First-principles data

Task: estimate the hybrid DFT (HSE06) result for monoclinic MoO8ScSr4 (P2/m).
Answer: theoretical band gap 1.07 eV

Q: What does DFT (r2SCAN) give for tetragonal Ba2GaGe3Mg4 (P-4m2)?
A: The quadrupole coupling size (Ga) is 52.5 MHz and the highest NQR line (Ga) is 26.3 MHz.

Task: estimate the DFT (r2SCAN) result for orthorhombic Ca12Cu5In (Immm).
Answer: resistivity times mean free path along worst axis 40.0 ×10⁻¹⁶ Ω m²

Q: What does DFT (r2SCAN) give for monoclinic Au6Hf2Zr (C2/m)?
A: The electrons per atom (filled shells, Hf 5d) is 3.1, the band centre from the Fermi level (filled shells, Hf 5d) is -3.06 eV, the electrons per atom (filled shells, Zr 4d) is 3.1, the band centre from the Fermi level (filled shells, Zr 4d) is -3.11 eV, the electrons per atom (filled shells, Au 5d) is 9.5 and the band centre from the Fermi level (filled shells, Au 5d) is -5.35 eV.